{"compound": "In4 K1 Ni1", "space_group": "Pmma", "method": "DFT (PBE)", "cell parameter a [angstrom]": 8.857, "b [angstrom]": 4.107, "lattice parameter c [angstrom]": 8.458}
{"compound": "Zr5Ti3Co2Ag6", "space_group": "I4mm", "system": "at 10 GPa", "method": "DFT (PBEsol)", "cell parameter a [angstrom]": 3.998, "lattice parameter c [angstrom]": 31.96, "density [g/cm3]": 8.872, "average nearest-neighbor distance ⟨d_NN⟩ [angstrom]": 2.729, "minimum first-shell distance around Co [angstrom]": 2.540, "longest Co bond length in the first coordination shell [angstrom]": 2.827}
{"compound": "C12H12N2Te2", "space_group": "P-1", "system": "at 8 GPa", "method": "r²SCAN+D3(BJ)", "cell parameter a [angstrom]": 6.292, "b [angstrom]": 6.595, "lattice parameter c [angstrom]": 7.145, "density [g/cm3]": 3.043, "average nearest-neighbor distance ⟨d_NN⟩ [angstrom]": 1.209, "minimum first-shell distance around N [angstrom]": 1.330}
{"compound": "ScIn2SiS2", "space_group": "C2/c", "method": "r2SCAN meta-GGA", "cell parameter a [angstrom]": 6.728, "b [angstrom]": 12.88, "lattice parameter c [angstrom]": 6.534, "density [g/cm3]": 4.606, "average nearest-neighbor distance ⟨d_NN⟩ [angstrom]": 2.656, "β angle of the conventional unit cell [°]": 110.9}
{"compound": "Co1 Ni4", "space_group": "I4/m", "method": "DFT (PBEsol)", "cell parameter a [angstrom]": 5.476, "lattice parameter c [angstrom]": 3.457, "density [g/cm3]": 9.411, "average nearest-neighbor distance ⟨d_NN⟩ [angstrom]": 2.438, "minimum first-shell distance around Co [angstrom]": 2.445, "longest Co bond length in the first coordination shell [angstrom]": 2.446}
{"compound": "CoNiGe2Si2", "space_group": "R3m", "system": "at 5 GPa", "method": "r2SCAN meta-GGA", "cell parameter a [angstrom]": 3.827, "lattice parameter c [angstrom]": 18.92, "density [g/cm3]": 6.625, "average nearest-neighbor distance ⟨d_NN⟩ [angstrom]": 2.294, "minimum first-shell distance around Si [angstrom]": 2.233, "longest Si bond length in the first coordination shell [angstrom]": 2.350}
{"compound": "Pt1 Si2 Ti1", "space_group": "Pmmm", "method": "DFT (PBEsol)", "cell parameter a [angstrom]": 3.478, "b [angstrom]": 3.864, "lattice parameter c [angstrom]": 4.144, "density [g/cm3]": 8.919, "average nearest-neighbor distance ⟨d_NN⟩ [angstrom]": 2.599}
{"compound": "ScMn2Ge4", "space_group": "I4/mmm", "method": "r2SCAN meta-GGA", "cell parameter a [angstrom]": 6.536, "lattice parameter c [angstrom]": 5.418, "average Ge-site bond length (9 nearest neighbors) [angstrom]": 2.733}
{"compound": "Cd6 Hg2 S7 Se1", "space_group": "P3m1", "method": "HSE06 hybrid DFT", "cell parameter a [angstrom]": 4.200, "lattice parameter c [angstrom]": 27.34, "density [g/cm3]": 5.483, "average nearest-neighbor distance ⟨d_NN⟩ [angstrom]": 2.563, "minimum first-shell distance around Cd [angstrom]": 2.554, "longest Cd bond length in the first coordination shell [angstrom]": 2.619}
{"compound": "powellite (calcium molybdenum oxide)", "method": "DFT (PBEsol)", "cell parameter a [angstrom]": 5.201, "lattice parameter c [angstrom]": 11.29, "density [g/cm3]": 4.349, "average nearest-neighbor distance ⟨d_NN⟩ [angstrom]": 1.886, "experiment": "a = 5.226, c = 11.43 Å (scheelite, 298 K, X-ray diffraction), density 4.35 g/cm³ (tetragonal, 298 K)"}
{"compound": "Fe1 Hg1 La2 O6", "space_group": "R-3", "system": "R-3 order with 57% unlike pairs", "method": "r2SCAN meta-GGA", "cell parameter a [angstrom]": 5.891, "lattice parameter c [angstrom]": 13.35, "density [g/cm3]": 7.826, "average nearest-neighbor distance ⟨d_NN⟩ [angstrom]": 2.040}
{"compound": "Cd4Hg3S6Se", "space_group": "R3m", "method": "r2SCAN meta-GGA", "cell parameter a [angstrom]": 4.204, "lattice parameter c [angstrom]": 71.98, "density [g/cm3]": 5.981, "average nearest-neighbor distance ⟨d_NN⟩ [angstrom]": 2.561}
{"compound": "C8H8Fe2N8O4S2", "space_group": "P-1", "method": "r²SCAN+D3(BJ)", "cell parameter a [angstrom]": 6.246, "density [g/cm3]": 1.949, "average nearest-neighbor distance ⟨d_NN⟩ [angstrom]": 1.218}
{"compound": "columbium carbide", "space_group": "P-6m2", "method": "r2SCAN meta-GGA", "cell parameter a [angstrom]": 3.059, "lattice parameter c [angstrom]": 2.862, "density [g/cm3]": 7.512, "average nearest-neighbor distance ⟨d_NN⟩ [angstrom]": 2.273, "minimum first-shell distance around C [angstrom]": 2.273, "longest C bond length in the first coordination shell [angstrom]": 2.273, "experiment": "NbC (cubic, Fm-3m): density 7.82 g/cm³ (298 K)"}
{"compound": "Pt1 Si1 Ti1", "space_group": "P-62m", "method": "r2SCAN meta-GGA", "cell parameter a [angstrom]": 6.386, "lattice parameter c [angstrom]": 3.780, "density [g/cm3]": 10.11, "average nearest-neighbor distance ⟨d_NN⟩ [angstrom]": 2.493}
{"compound": "Fe4 Hf1 Pt1", "space_group": "F-43m", "system": "spins parallel", "method": "DFT (PBEsol)", "cell parameter a [angstrom]": 6.747, "density [g/cm3]": 12.91, "average nearest-neighbor distance ⟨d_NN⟩ [angstrom]": 2.517}
{"compound": "Pb3 S2 Te1", "space_group": "C2/c", "method": "HSE06 hybrid DFT", "cell parameter a [angstrom]": 7.488, "b [angstrom]": 13.22, "lattice parameter c [angstrom]": 7.537, "density [g/cm3]": 7.693, "average nearest-neighbor distance ⟨d_NN⟩ [angstrom]": 2.965, "β angle of the conventional unit cell [°]": 109.8}
{"compound": "Bi2 Li2 Th1", "space_group": "P-3m1", "system": "at 3 GPa", "method": "HSE06 hybrid DFT", "cell parameter a [angstrom]": 4.538, "lattice parameter c [angstrom]": 7.398, "density [g/cm3]": 8.354, "average nearest-neighbor distance ⟨d_NN⟩ [angstrom]": 2.861, "minimum first-shell distance around Li [angstrom]": 2.776, "longest Li bond length in the first coordination shell [angstrom]": 3.230}
{"compound": "Al3 Cu1 Mo2", "space_group": "P4/mmm", "system": "+2% biaxial strain in the (001) plane", "method": "r2SCAN meta-GGA", "cell parameter a [angstrom]": 3.347, "lattice parameter c [angstrom]": 8.140, "density [g/cm3]": 6.124, "average nearest-neighbor distance ⟨d_NN⟩ [angstrom]": 2.626, "minimum first-shell distance around Mo [angstrom]": 2.484, "longest Mo bond length in the first coordination shell [angstrom]": 2.828}
{"compound": "Ba4SO3", "space_group": "P-43m", "method": "r2SCAN meta-GGA", "cell parameter a [angstrom]": 6.171, "density [g/cm3]": 4.448, "average nearest-neighbor distance ⟨d_NN⟩ [angstrom]": 2.639}
{"compound": "Fe2Pd2Ni3", "space_group": "C2/m", "method": "DFT (PBEsol)", "cell parameter a [angstrom]": 8.195, "b [angstrom]": 3.597, "lattice parameter c [angstrom]": 5.754, "density [g/cm3]": 9.902, "average nearest-neighbor distance ⟨d_NN⟩ [angstrom]": 2.512, "β angle of the conventional unit cell [°]": 98.10}
{"compound": "γ-Si3N4", "space_group": "Fd-3m", "system": "+1.5% biaxial strain in the (111) plane", "method": "HSE06 hybrid DFT", "cell parameter a [angstrom]": 7.777, "density [g/cm3]": 3.963, "average nearest-neighbor distance ⟨d_NN⟩ [angstrom]": 1.812, "minimum first-shell distance around Si [angstrom]": 1.769, "longest Si bond length in the first coordination shell [angstrom]": 1.890, "relative change in the (111) interplanar spacing [%]": -0.325, "experiment": "unstrained Si3N4 (cubic spinel, Fd-3m): density 4 g/cm³ (X-ray density, X-ray diffraction); unstrained Si3N4 (γ, Fd-3m): a = 7.8 Å (powder, X-ray diffraction)"}
{"compound": "Pt2Ge2TeSe", "space_group": "P21", "system": "+1% uniaxial strain along [010]", "method": "HSE06 hybrid DFT", "cell parameter a [angstrom]": 6.138, "b [angstrom]": 6.216, "lattice parameter c [angstrom]": 6.141, "density [g/cm3]": 10.52, "average nearest-neighbor distance ⟨d_NN⟩ [angstrom]": 2.516, "minimum first-shell distance around Te [angstrom]": 2.616}
{"compound": "S8 Sn3 Ti1", "space_group": "P3m1", "system": "+1% uniaxial strain along [1-100]", "method": "r²SCAN+D3(BJ)", "cell parameter a [angstrom]": 3.628, "lattice parameter c [angstrom]": 23.58, "density [g/cm3]": 4.105, "average nearest-neighbor distance ⟨d_NN⟩ [angstrom]": 2.530, "minimum first-shell distance around Ti [angstrom]": 2.461, "longest Ti bond length in the first coordination shell [angstrom]": 2.481}
{"compound": "Co3 F6 Na1 O2", "space_group": "P21/c", "method": "PBE+U", "cell parameter a [angstrom]": 5.607, "b [angstrom]": 4.729, "lattice parameter c [angstrom]": 10.49, "β angle of the conventional unit cell [°]": 98.30}
{"compound": "Nb1 Sb1 Ti1", "space_group": "P4/nmm", "method": "r2SCAN meta-GGA", "cell parameter a [angstrom]": 3.560, "lattice parameter c [angstrom]": 8.830, "density [g/cm3]": 7.792, "average nearest-neighbor distance ⟨d_NN⟩ [angstrom]": 2.873}
{"compound": "C4 Mo2 Si1 Zr1", "space_group": "P3m1", "method": "r2SCAN meta-GGA", "cell parameter a [angstrom]": 3.431, "lattice parameter c [angstrom]": 10.14, "density [g/cm3]": 5.772, "average nearest-neighbor distance ⟨d_NN⟩ [angstrom]": 1.985}
{"compound": "Pb3SeTe2", "space_group": "Cmmm", "system": "at 6 GPa", "method": "r2SCAN meta-GGA", "cell parameter a [angstrom]": 5.421, "b [angstrom]": 16.09, "lattice parameter c [angstrom]": 3.732, "density [g/cm3]": 9.750, "average nearest-neighbor distance ⟨d_NN⟩ [angstrom]": 3.201, "minimum first-shell distance around Pb [angstrom]": 3.127}
{"compound": "Mo1 Nb2 S8 Ta1", "space_group": "Pmm2", "method": "r²SCAN+D3(BJ)", "cell parameter a [angstrom]": 3.292, "b [angstrom]": 12.20, "lattice parameter c [angstrom]": 5.710, "density [g/cm3]": 5.207, "average nearest-neighbor distance ⟨d_NN⟩ [angstrom]": 2.443, "minimum first-shell distance around S [angstrom]": 2.426}
{"compound": "Hf2 S4 Se6 Sn3", "space_group": "P3m1", "method": "r²SCAN+D3(BJ)", "cell parameter a [angstrom]": 3.734, "lattice parameter c [angstrom]": 30.51, "density [g/cm3]": 5.926, "average nearest-neighbor distance ⟨d_NN⟩ [angstrom]": 2.631, "minimum first-shell distance around Hf [angstrom]": 2.560, "longest Hf bond length in the first coordination shell [angstrom]": 2.661}
{"compound": "Ge1 Hf1 Li1 Rh1", "space_group": "F-43m", "method": "DFT (PBEsol)", "cell parameter a [angstrom]": 6.166, "density [g/cm3]": 10.23, "average nearest-neighbor distance ⟨d_NN⟩ [angstrom]": 2.670}
{"compound": "Mg3Zn2CdS3Se3", "space_group": "Cm", "method": "HSE06 hybrid DFT", "cell parameter a [angstrom]": 15.07, "b [angstrom]": 4.062, "lattice parameter c [angstrom]": 9.671, "density [g/cm3]": 3.772, "average nearest-neighbor distance ⟨d_NN⟩ [angstrom]": 2.441, "β angle of the conventional unit cell [°]": 105.1}